Computed values

amorphous Se-As-Sb-Te (29 at.% As, 22 at.% Sb and 19 at.% Te, balance Se) was studied in r²SCAN+rVV10 (remark: a learned potential made the glass; this method failed its lab check; its conductivities tend to be low), where its Allen-Feldman thermal conductivity at 100 K equals 0.135 W/mK, its Allen-Feldman thermal conductivity at 150 K equals 0.141 W/mK, its Allen-Feldman thermal conductivity at 200 K equals 0.144 W/mK, its Allen-Feldman thermal conductivity at 250 K equals 0.145 W/mK, its Allen-Feldman thermal conductivity at 400 K equals 0.147 W/mK and its Allen-Feldman thermal conductivity at 500 K equals 0.147 W/mK.
amorphous Ga43Ge30Zn27 oxide was studied in r²SCAN+rVV10 (remark: a learned potential made the glass; this method failed its lab check; its conductivities tend to be low), where its Allen-Feldman thermal conductivity at 600 K equals 0.881 W/mK.
amorphous Si58H42 at 1.839 g/cm³ was studied in r²SCAN+rVV10 (remark: a learned potential made the glass; this method failed its lab check; its conductivities tend to be low), where its Allen-Feldman thermal conductivity at 100 K equals 0.289 W/mK, its Allen-Feldman thermal conductivity at 150 K equals 0.364 W/mK, its Allen-Feldman thermal conductivity at 200 K equals 0.412 W/mK, its Allen-Feldman thermal conductivity at 250 K equals 0.444 W/mK, its Allen-Feldman thermal conductivity at 400 K equals 0.492 W/mK and its Allen-Feldman thermal conductivity at 500 K equals 0.506 W/mK.
Within r²SCAN+rVV10, amorphous Te-Sb-Ge-Si (29 at.% Sb, 20 at.% Ge and 20 at.% Si, balance Te) (remark: a learned potential made the glass; this method failed its lab check; its conductivities tend to be low) is found to have an Allen-Feldman thermal conductivity at 100 K of 0.135 W/mK, an Allen-Feldman thermal conductivity at 150 K of 0.141 W/mK, an Allen-Feldman thermal conductivity at 200 K of 0.144 W/mK, an Allen-Feldman thermal conductivity at 250 K of 0.145 W/mK, an Allen-Feldman thermal conductivity at 400 K of 0.147 W/mK and an Allen-Feldman thermal conductivity at 500 K of 0.147 W/mK.
Within r²SCAN+rVV10, amorphous SiZrON (36.1 at.% Si, 4.9 at.% Zr, 13 at.% O and 46 at.% N) (remark: a learned potential made the glass; this method failed its lab check; its conductivities tend to be low) is found to have an Allen-Feldman thermal conductivity at 100 K of 0.438 W/mK, an Allen-Feldman thermal conductivity at 150 K of 0.697 W/mK, an Allen-Feldman thermal conductivity at 200 K of 0.897 W/mK, an Allen-Feldman thermal conductivity at 250 K of 1.05 W/mK, an Allen-Feldman thermal conductivity at 400 K of 1.32 W/mK and an Allen-Feldman thermal conductivity at 500 K of 1.41 W/mK.
Within r²SCAN+rVV10, amorphous Ca10.3O62.1Al6.9Si20.7 (remark: a learned potential made the glass; this method failed its lab check; its conductivities tend to be low) is found to have an Allen-Feldman thermal conductivity at 100 K of 0.449 W/mK, an Allen-Feldman thermal conductivity at 150 K of 0.618 W/mK, an Allen-Feldman thermal conductivity at 200 K of 0.732 W/mK, an Allen-Feldman thermal conductivity at 250 K of 0.813 W/mK, an Allen-Feldman thermal conductivity at 400 K of 0.950 W/mK and an Allen-Feldman thermal conductivity at 500 K of 0.998 W/mK.
Within r²SCAN+rVV10, amorphous Y2O3 (remark: a learned potential made the glass; this method failed its lab check; its conductivities tend to be low) is found to have an Allen-Feldman thermal conductivity at 100 K of 0.506 W/mK, an Allen-Feldman thermal conductivity at 150 K of 0.686 W/mK, an Allen-Feldman thermal conductivity at 200 K of 0.801 W/mK, an Allen-Feldman thermal conductivity at 250 K of 0.875 W/mK, an Allen-Feldman thermal conductivity at 400 K of 0.980 W/mK and an Allen-Feldman thermal conductivity at 500 K of 1.01 W/mK.
Within r²SCAN+rVV10, amorphous Se-Si-Te (40 at.% Si and 8 at.% Te, balance Se) (remark: a learned potential made the glass; this method failed its lab check; its conductivities tend to be low) is found to have an Allen-Feldman thermal conductivity at 600 K of 0.175 W/mK.